DFT results

When RhCoPtAl (Pmmm, no. 47) (spins 120° spiral) is calculated with DFT-PBEsol, the magnetic moment is 0.00 μB/atom.
We ran DFT-HSE06 on BaLaNiPO6 (Cm, no. 8) and found that its magnetic moment is 0.20 μB/atom.
When V2C (I4/mcm, no. 140) is calculated with DFT-PBEsol, the calculated band gap is 0.00 eV. Measurements on VC0.5 (alloy, orthorhombic, Pbcn) find a band gap of 0 eV (a metal, no gap).
When NaLi2CrF6 (R-3, no. 148) (on the lattice of NaLi2MoF6) is calculated with DFT-r2SCAN, the maximum local spin moment is 2.861 μ_B.
When V3Mn2Al (P4/mmm) is calculated with PET-OMat-S (machine-learned potential), the bulk modulus B0 is 177 GPa.
We ran rVV10 on C4Se6 (P21/c) (at 2 GPa) (remark: doubtful) and found that its conduction-band effective mass is 1.28 m0.
We ran PBEsol+DMFT on Zr2Ti2B3 (C2/m, no. 12) and found that its largest long-lived d-shell local moment in the paramagnetic state is 0.160 μ_B, its largest instantaneous d-electron local moment is 1.547 μ_B and its effective mass enhancement is 1.087.
When ScSiS3 (R-3, no. 148) is calculated with SevenNet-0+D3(BJ) (machine-learned potential), the E_form is -1.39 eV atom⁻¹.
When Sn4CdTe5 (P-6m2, no. 187) is calculated with DFT-PBEsol, the DOS within ~0.4 eV of EF is 0.185 states/eV per atom.
When Mo2SSe3 (P3m1, no. 156) (+1.5% biaxial strain in the (0001) plane) is calculated with r2SCAN+D3(BJ) (remark: without LO-TO splitting), the top zone-centre optical mode is 432 cm-1.
When hexagonal diamond Si (P63/mmc) (-2.4% biaxial strain in the (11-20) plane) is calculated with DFT-r2SCAN, the lattice strain perpendicular to the (11-20) planes is 1.228 %.
When V2Ir3Cd (P4/mmm, no. 123) is calculated with DFT-r2SCAN, the mean atomic volume is 14.8 Å³/atom.
We ran DFT-HSE06 on LiNbIrGa (F-43m) and found that its mean atomic volume is 14.2 Å³/atom.
When Sc3IrRhSn (I4/mmm, no. 139) is calculated with GAM, the mean atomic volume is 19.0 Å³/atom.
When Hf3Ir (Pm-3n) is calculated with DFT-r2SCAN, the mean atomic volume is 19.0 Å³/atom.
When HfPtGe (Pnma, no. 62) (+1.5% biaxial strain in the (010) plane) is calculated with HSE12s, the mean atomic volume is 17.0 Å³/atom.
When La2Fe2CoPtB4 (C222, no. 21) (-1.5% uniaxial strain along [001]) is calculated with DFT-r2SCAN, the DOS within ~0.2 eV of EF is 0.472 states/eV per atom, the total energy per atom referenced to zero strain is 3.055 meV/atom and the uniaxial stress (tension positive) is -4.594 GPa.
We ran rVV10 on C8H5ClN4 (P-1, no. 2) (at 3 GPa) and found that its mean atomic volume is 9.4 Å³/atom.
When CaLa3Rh2Si2 (P1, no. 1) is calculated with DFT-HSE06 (remark: doubtful: it includes the strain energy of another functional's geometry), the E_form is -0.82 eV atom⁻¹.
When UPd2Sn3 (P6/mmm, no. 191) is calculated with DFT-PBEsol (remark: not the ground state), the magnetic moment is 0.48 μB/atom.
When NiIr2Se4 (C2/m, no. 12) is calculated with DFT-r2SCAN, the d_min(Ir–first shell) is 2.464 Å and the maximum first-shell Ir–neighbour separation r_max is 2.772 Å.
When La3Li2Sn2 (Immm, no. 71) is calculated with vdW-DF (remark: doubtful: it includes the strain energy of another functional's geometry), the E_form is -0.47 eV atom⁻¹.
We ran DFT-r2SCAN on MoN (Pnma, no. 62) and found that its aggregate shear-wave velocity VS is 4.959 km s⁻¹ and its elastic-constant Debye temperature TD is 757.0 K.
We ran DFT-r2SCAN on Ba3Mn2S6 (I4/mmm, no. 139) (spins ferromagnetic) (remark: doubtful: it includes the strain energy of another functional's geometry) and found that its E_form is -1.75 eV atom⁻¹.